First-principles data

BaMo2S3 in P-1, no. 2; DFT (r2SCAN); mass density: 4.44 g cm⁻³; cohesive energy: 4.92 eV/atom
wurtzite CdO in P6_3mc, no. 186; DFT (r2SCAN); mass density: 6.56 g cm⁻³; E_hull (compound itself excluded from the hull): 78 meV atom⁻¹; cohesive energy: 3.13 eV/atom; vs lab value: CdO (Fm-3m): cohesive energy = 148 kcal/mol; CdO (rock-salt, Fm-3m): density = 8.15 g/cm³
AlTe in R-3m, no. 166; vdW-DF-cx; mass density: 4.16 g cm⁻³; E_hull (compound itself excluded from the hull): 6 meV atom⁻¹
CdMg11N18Sb6 in P1, no. 1; DFT (r2SCAN); mass density: 4.59 g cm⁻³; E_hull (compound itself excluded from the hull): 31 meV atom⁻¹; cohesive energy: 3.83 eV/atom
BeLi4O8Pr2Si in P-42m, no. 111; DFT (r2SCAN); mass density: 4.72 g cm⁻³; E_hull (compound itself excluded from the hull): 65 meV atom⁻¹
MnTiN2 in P2/c; DFT (r2SCAN); mass density: 5.42 g cm⁻³; E_hull (compound itself excluded from the hull): 71 meV atom⁻¹; cohesive energy: 5.57 eV/atom; total density of states (TDOS) at EF: 0.06 per eV per atom
CaMgN4Zr2 in R3m, no. 160; DFT (r2SCAN); mass density: 4.81 g cm⁻³; E_hull (compound itself excluded from the hull): 78 meV atom⁻¹; cohesive energy: 5.90 eV/atom
hexagonal perovskite BaNiO3; r2SCAN+U; mass density: 6.13 g cm⁻³; E_hull (compound itself excluded from the hull): -69 meV atom⁻¹
hexagonal GaTe; DFT (r2SCAN); mass density: 5.15 g cm⁻³; vs lab value: GaTe (monoclinic, C2/m): density = 5.44 g/cm³
BaO4SrTi in P4/nmm, no. 129; DFT (r2SCAN); mass density: 5.53 g cm⁻³; E_hull (compound itself excluded from the hull): 13 meV atom⁻¹; cohesive energy: 6.13 eV/atom
Br8Cl16Cs7LiPt4 in P2, no. 3; HSEsol; mass density: 4.36 g cm⁻³; E_hull (compound itself excluded from the hull): 20 meV atom⁻¹
InNb2S2Ta7 in P4/mmm, no. 123; DFT (r2SCAN); mass density: 11.66 g cm⁻³; cohesive energy: 6.76 eV/atom; total density of states (TDOS) at EF: 0.694 per eV per atom